crystal	space group	case	theory	remark	result
B4SbAs2P	P-42m	-	DFT-PBE	-	ΔE_f 0.06 eV atom⁻¹
trigonal WMoS2Se2	P3m1	-	PBE+D3(BJ)	-	electron band mass 0.52 m0
hexagonal TiSiC2	P63mc	at 8 GPa	DFT (LDA)	-	calculated direct band gap 0.899 eV
orthorhombic InAl2As2Sb	Imm2	-	DFT-PBEsol	doubtful	hole conductivity effective mass (directional harmonic mean) 0.406 m0
LaNi2BO6	R32	-	DFT-PBE	-	electronic DOS in a window of about ±0.2 eV centered on the Fermi energy 0.596 states/eV per atom; spin polarization ratio near the Fermi energy -49.51 %; highest spin magnetic moment among all atomic sites 0.735 μ_B
tetragonal Rb2NaBiCl6	P4/mmm	+1% biaxial strain parallel to (001)	DFT-PBE	-	calculated E_gap 1.60 eV
orthorhombic BaSrHfTiO6	Pmmm	uniaxial strain ∥ [001]: -2%	PBE0+D3(BJ)	-	calculated direct band gap 4.710 eV
tetragonal YLuAl4C4	P4/m	-	DFT-r2SCAN	-	mass density 4.643 g/cm³; mean NN distance 2.075 Å; unit-cell edge length a 6.454 Å; c-axis length 3.604 Å; mean Al-site bond distance (CN = 3) 1.907 Å
orthorhombic ZnCdTa2O7	Imma	-	DFT-PBEsol	-	mass density 7.991 g/cm³; mean NN distance 2.018 Å; unit-cell edge length a 7.187 Å; cell length b 7.316 Å; c-axis length 10.30 Å; mean Ta-site bond distance (CN = 6) 1.958 Å
tetragonal Cd4SnS3Te2	I4mm	-	MACE-MPA-0 (machine-learned potential)	-	ΔE_f -0.39 eV atom⁻¹
orthorhombic CuBiSCl2	Cmcm	-	MACE-MPA-0 (machine-learned potential)	-	lowest ω_opt(Γ) (< 0 if imaginary) -45.23 cm⁻¹
orthorhombic FeCo2Pd	Pmm2	-	MACE-MPA-0 (machine-learned potential)	-	ΔE_f 0.05 eV atom⁻¹